Simulation summary

Formula  Space group  System  Functional  Remark  Specific surface energy [J m⁻²]
VCo4Al5  P4/mmm  (110) surface, 7.9 Å film  HSE  doubtful: it includes the strain energy of another functional's geometry  2.40
MgC2  P42/mnm  (100) surface, 15.7 Å film  vdW-DF3-opt1  doubtful: it includes the strain energy of another functional's geometry  1.28
NaInSe2  R-3m  (11-20) surface, 6.0 Å film  PET-MAD-S 1.6 (machine-learned potential)  -  0.53
(10-10) BaIrO$_3$ surface  P6$_3$mc  film 14.8 angstroms in thickness  HSEsol  doubtful: it includes the strain energy of another functional's geometry  0.41
(11-20) GeNi$_3$Si surface  P-6m2  film 11.4 angstroms in thickness  GGA-PBEsol  -  1.80
(0001) BMg$_3$N$_3$ surface  P6$_3$/m  film 11.2 angstroms in thickness  r²SCAN  -  0.78
(10-11) Be$_2$Zr surface  P6/mmm  film 9.2 angstroms in thickness  r2SCAN+D3(BJ)  doubtful: the cells may differ in a second way, such as a distortion that only some of them made, so their differences needn't come from the stated change  2.14
(101) AsHf$_4$Ir surface  P4/mcc  film 4.2 angstroms in thickness  LDA  doubtful: it includes the strain energy of another functional's geometry  2.06
(110) InRhZnZr surface  F-43m  film 4.6 angstroms in thickness  SevenNet-l3i5 (machine-learned potential)  -  0.83
(010) IrMgP surface  P2$_1$/c  film 5.2 angstroms in thickness  LDA  doubtful: it includes the strain energy of another functional's geometry  1.75
(11-20) Au$_4$In$_3$Sb$_3$ surface  P3m1  film 4.6 angstroms in thickness  MACE-MPA-0 (machine-learned potential)  -  0.38
(11-20) CoLa$_2$O$_6$Rh surface  R-3  film 8.4 angstroms in thickness  PET-OMat-S (machine-learned potential)  -  0.96
(11-20) LiLuTe$_2$ surface  R-3m  film 14.7 angstroms in thickness  PET-OMAD-S (machine-learned potential)  -  0.50
(101) Al$_5$LaY$_4$ surface  P4/mmm  film 10.6 angstroms in thickness  r²SCAN  -  1.36
(010) N$_3$NbTiZr surface  C2/c  film 4.7 angstroms in thickness  SevenNet-0 (machine-learned potential)  -  2.16
(010) ordered K$_{0.5}$Li$_{0.5}$Br surface  Cmcm  film 21.7 angstroms in thickness  r²SCAN  -  0.25
(010) Ag$_2$Cr$_2$MnS$_6$ surface  C2/m  film 10.2 angstroms in thickness  HSE  -  0.61
(110) NTa surface  I4$_1$md  film 13.3 angstroms in thickness  PET-MAD-S 1.6 (machine-learned potential)  -  3.06
(11-20) AlAs$_2$B$_3$P$_2$ surface  P3m1  film 8.4 angstroms in thickness  vdW-DF  doubtful: it includes the strain energy of another functional's geometry  0.44
(010) Ag$_5$Al surface  Cmmm  film 12.1 angstroms in thickness  r²SCAN  -  1.04
(010) Ir$_2$S$_3$ surface  Pbcn  film 9.0 angstroms in thickness  GGA-PBEsol  -  1.52
(100) AuGaMg$_2$Se$_4$ surface  I-42m  film 14.8 angstroms in thickness  r²SCAN  -  0.56
YZrP2  R-3m  (10-10) surface, 6.6 Å film  r2SCAN+D3(BJ)  -  2.26
(010) Pt$_5$Ta surface  Cmmm  film 11.8 angstroms in thickness  HSE12  doubtful: it includes the strain energy of another functional's geometry  1.66